Calculated properties

- the gas-phase abstraction NiCl2 + SiCl3 → NiCl + SiCl4: ωB97M-V//ωB97X-D3(BJ) (remark: this method missed its lab check on transition metals' reaction enthalpies) 298 K reaction enthalpy -117.2 kJ/mol, Gibbs free energy change for the reaction at 100 °C and 1 bar -106.3 kJ/mol, Gibbs free energy change for the reaction at 200 °C and 1 bar -103.9 kJ/mol, Gibbs free energy change for the reaction at 300 °C and 1 bar -101.6 kJ/mol, Gibbs free energy change for the reaction at 400 °C and 1 bar -99.3 kJ/mol
- gas-phase reaction between SiH(CH3)3 and atomic Cl yielding Si(CH3)3 and HCl by abstraction: ωB97M-V//ωB97X-D3(BJ) 298 K reaction enthalpy -31.5 kJ/mol, Gibbs free energy change for the reaction at 100 °C and 1 bar -41.7 kJ/mol, Gibbs free energy change for the reaction at 200 °C and 1 bar -44.4 kJ/mol, Gibbs free energy change for the reaction at 300 °C and 1 bar -47.0 kJ/mol, Gibbs free energy change for the reaction at 400 °C and 1 bar -49.5 kJ/mol
- gas-phase reaction MoO2F2 + CH3CH(CH3)OH → MoO2(CH3CH(CH3)O)F + HF: PW6B95-D3(BJ)//ωB97X-D3(BJ) (remark: the same calculation in ωB97M-V missed its lab check on transition metals' reaction enthalpies) 298 K reaction enthalpy -5.5 kJ/mol
- gas-phase protolysis Sc(Me-amd)Cp2 + N2H4 → Sc(NH2NH)Cp2 + HMe-amd, HMe-amd: N,N'-dimethylacetamidine, Me-amd: N,N'-dimethylacetamidinate: PBE0-D3(BJ)//ωB97X-D3(BJ) (remark: the same calculation in ωB97M-V missed its lab check on transition metals' reaction enthalpies) 298 K reaction enthalpy 66.6 kJ/mol
- formation of WO(OH)Cl2F from WO2Cl2 and HF via gas-phase addition: CCSD(T)//ωB97X-D3(BJ) (remark: not checked against measurements) 298 K reaction enthalpy -43.4 kJ/mol
- protolytic elimination of HCl from PtHCl(CO)2 + H2 to form PtH2(CO)2 in the gas phase: PW6B95-D3(BJ)//ωB97X-D3(BJ) (remark: the same calculation in ωB97M-V missed its lab check on transition metals' reaction enthalpies) 298 K reaction enthalpy 35.7 kJ/mol
- the gas-phase protolysis Ni(EtCp)2 + CH3OH → Ni(CH3O)(EtCp) + EtCpH, EtCpH: 1-ethylcyclopentadiene: r2SCAN-D4//ωB97X-D3(BJ) (remark: the same calculation in ωB97M-V missed its lab check on transition metals' reaction enthalpies) 298 K reaction enthalpy 93.3 kJ/mol
- metathesis reaction TaH(CH3)2Cl2 + BH3 → TaH2(CH3)Cl2 + BH2CH3 in the gas phase: r2SCAN-D4//ωB97X-D3(BJ) (remark: not checked against measurements) 298 K reaction enthalpy -7.8 kJ/mol